We ran PBE0 on CoPS (space group Pca21, #29) and found that its onset of the high-absorption region (α ≥ 10/μm) is 3.286 eV, its optical reflectance for 589 nm light is 35.12 %, its index of refraction at 589 nm is 3.909, its k at 589 nm is 0.000, its index of refraction at 193 nm is 2.298 and its k at 193 nm is 2.439. We ran LDA on Ba4Al2Ge2AsP (space group Pm) and found that its onset of the high-absorption region (α ≥ 10/μm) is 0.753 eV and its k at 193 nm is 1.851. When SrAg2SnS3Se (space group P1, #1) is calculated with r2SCAN, the onset of the high-absorption region (α ≥ 10/μm) is 2.392 eV, the optical reflectance for 589 nm light is 26.18 %, the index of refraction at 589 nm is 3.086, the k at 589 nm is 0.170, the index of refraction at 193 nm is 2.044 and the k at 193 nm is 1.766. When chalcopyrite-type CuPN2 (-2.4% uniaxial strain parallel to [001]) is calculated with mTASK, the onset of the high-absorption region (α ≥ 10/μm) is 3.959 eV, the optical reflectance for 589 nm light is 16.31 %, the index of refraction at 589 nm is 2.355, the k at 589 nm is 0.000, the index of refraction at 193 nm is 2.239 and the k at 193 nm is 0.842. We ran DD-RSH-CAM on Y2TaNbO8 (space group P2, #3) (fixed In2TaNbO8 cell) and found that its onset of the high-absorption region (α ≥ 10/μm) is 6.902 eV, its optical reflectance for 589 nm light is 11.13 %, its index of refraction at 589 nm is 2.001, its k at 589 nm is 0.000, its index of refraction at 193 nm is 2.459 and its k at 193 nm is 0.000. When BaZn2As2 (space group P-3m1, #164) (ε_biax = +2% in the (0001) plane, all other strains zero) is calculated with HSE06, the onset of the high-absorption region (α ≥ 10/μm) is 1.848 eV, the optical reflectance for 589 nm light is 40.93 %, the index of refraction at 589 nm is 4.298, the k at 589 nm is 1.017, the index of refraction at 193 nm is 1.290 and the k at 193 nm is 2.346. We ran PBEsol on Al2SbP (space group I-42d, #122) and found that its onset of the high-absorption region (α ≥ 10/μm) is 2.223 eV, its optical reflectance for 589 nm light is 35.74 %, its index of refraction at 589 nm is 3.936, its k at 589 nm is 0.368, its index of refraction at 193 nm is 0.965 and its k at 193 nm is 2.497. We ran HSE06 on BeHg3SeTe3 (space group Amm2, #38) and found that its onset of the high-absorption region (α ≥ 10/μm) is 2.072 eV, its optical reflectance for 589 nm light is 32.16 %, its index of refraction at 589 nm is 3.545, its k at 589 nm is 0.494, its index of refraction at 193 nm is 1.992 and its k at 193 nm is 1.861. When Ca5Bi2O2 (space group P4/mmm, #123) (+1.2% equibiaxial strain in (001)) is calculated with r2SCAN, the onset of the high-absorption region (α ≥ 10/μm) is 1.883 eV, the optical reflectance for 589 nm light is 29.44 %, the index of refraction at 589 nm is 3.223, the k at 589 nm is 0.661, the index of refraction at 193 nm is 1.295 and the k at 193 nm is 1.688. When Bi2VAsO8 (space group I-4, #82) (fixed Y2VAsO8 cell) is calculated with TASK, the onset of the high-absorption region (α ≥ 10/μm) is 2.870 eV, the optical reflectance for 589 nm light is 17.82 %, the index of refraction at 589 nm is 2.461, the k at 589 nm is 0.000, the index of refraction at 193 nm is 2.355 and the k at 193 nm is 0.984. We ran HSE06 on akimotoite (MgSiO3) (space group R-3) (+3% biaxial strain in the (11-20) plane) and found that its onset of the high-absorption region (α ≥ 10/μm) is 8.371 eV, its optical reflectance for 589 nm light is 6.214 %, its index of refraction at 589 nm is 1.664, its k at 589 nm is 0.000, its index of refraction at 193 nm is 1.799 and its k at 193 nm is 0.000. Measurements on unstrained MgSiO3 (enstatite) find a refractive index of 1.66 (at 589 nm, single listed value). When AgGaSO (space group Pc) (P1 order with 50% unlike pairs) is calculated with B1WC, the onset of the high-absorption region (α ≥ 10/μm) is 3.115 eV, the optical reflectance for 589 nm light is 19.46 %, the index of refraction at 589 nm is 2.570, the index of refraction at 193 nm is 2.330 and the k at 193 nm is 1.244. When Cu2MoSe4 (space group I-42m, #121) is calculated with rev-vdW-DF2, the onset of the high-absorption region (α ≥ 10/μm) is 1.448 eV, the optical reflectance for 589 nm light is 40.02 %, the index of refraction at 589 nm is 3.785, the k at 589 nm is 1.531, the index of refraction at 193 nm is 2.124 and the k at 193 nm is 1.445. We ran PBE0 on SrPbHf2O6 (space group Imm2, #44) and found that its onset of the high-absorption region (α ≥ 10/μm) is 5.745 eV, its optical reflectance for 589 nm light is 12.72 %, its index of refraction at 589 nm is 2.109, its k at 589 nm is 0.000, its index of refraction at 193 nm is 2.829 and its k at 193 nm is 0.606. We ran DD-r2SCANH on H8TiN2F6 (space group P-3m1) (at 3 GPa) and found that its onset of the high-absorption region (α ≥ 10/μm) is 10.24 eV, its optical reflectance for 589 nm light is 3.539 %, its index of refraction at 589 nm is 1.463, its k at 589 nm is 0.000, its index of refraction at 193 nm is 1.535 and its k at 193 nm is 0.000. We ran HSE06 on LuSbO4 (space group I41/amd) and found that its onset of the high-absorption region (α ≥ 10/μm) is 5.077 eV, its optical reflectance for 589 nm light is 9.214 %, its index of refraction at 589 nm is 1.872, its k at 589 nm is 0.000, its index of refraction at 193 nm is 2.165 and its k at 193 nm is 0.554. We ran TM on LuGaCl6 (space group C2, #5) (fixed InGaCl6 cell) and found that its onset of the high-absorption region (α ≥ 10/μm) is 4.185 eV, its optical reflectance for 589 nm light is 10.63 %, its index of refraction at 589 nm is 1.968, its k at 589 nm is 0.000, its index of refraction at 193 nm is 2.392 and its k at 193 nm is 0.727. We ran mBJ on LuScCu2O2Se2 (space group P4mm) (-1.5% uniaxial strain along [110]) and found that its onset of the high-absorption region (α ≥ 10/μm) is 2.425 eV, its optical reflectance for 589 nm light is 26.51 %, its index of refraction at 589 nm is 3.123, its k at 589 nm is 0.011, its index of refraction at 193 nm is 2.560 and its k at 193 nm is 1.828. We ran r2SCAN+D4 on InGa6P4Sb3 (space group Cm, #8) (+1.5% uniaxial strain parallel to [010]) and found that its onset of the high-absorption region (α ≥ 10/μm) is 1.954 eV, its optical reflectance for 589 nm light is 38.59 %, its index of refraction at 589 nm is 4.168, its k at 589 nm is 0.663, its index of refraction at 193 nm is 1.111 and its k at 193 nm is 2.592. When Al4CO4 (space group Cmc21, #36) (-1% uniaxial strain parallel to [100]) is calculated with r2SCANh, the onset of the high-absorption region (α ≥ 10/μm) is 6.030 eV, the optical reflectance for 589 nm light is 7.599 %, the index of refraction at 589 nm is 1.761, the k at 589 nm is 0.000, the index of refraction at 193 nm is 2.159 and the k at 193 nm is 0.180. When unstrained Al4CO4 (orthorhombic) is measured, the refractive index is 2.01 (at 589 nm, greatest principal value). When AgCoS2 (space group P63/mmc, #194) is calculated with HSE06, the onset of the high-absorption region (α ≥ 10/μm) is 2.448 eV, the optical reflectance for 589 nm light is 36.83 %, the index of refraction at 589 nm is 4.088, the k at 589 nm is 0.000, the index of refraction at 193 nm is 1.826 and the k at 193 nm is 2.550. We ran mBJ on Al2GeS (space group I-42d, #122) (P = 4 GPa) and found that its onset of the high-absorption region (α ≥ 10/μm) is 2.663 eV, its optical reflectance for 589 nm light is 29.89 %, its index of refraction at 589 nm is 3.412, its k at 589 nm is 0.028, its index of refraction at 193 nm is 1.448 and its k at 193 nm is 2.129. When Ti3Si4C7 (space group R3m, #160) (P = 4.5 GPa) is calculated with BEEF-vdW, the onset of the high-absorption region (α ≥ 10/μm) is 1.332 eV, the optical reflectance for 589 nm light is 35.93 %, the index of refraction at 589 nm is 3.803, the k at 589 nm is 0.820, the index of refraction at 193 nm is 2.587 and the k at 193 nm is 1.883. We ran GW (G0W0@HSE06) on Pb2HfTiO6 (space group P4/mmm, #123) and found that its onset of the high-absorption region (α ≥ 10/μm) is 4.708 eV, its optical reflectance for 589 nm light is 17.45 %, its index of refraction at 589 nm is 2.435, its k at 589 nm is 0.000, its index of refraction at 193 nm is 2.838 and its k at 193 nm is 1.235.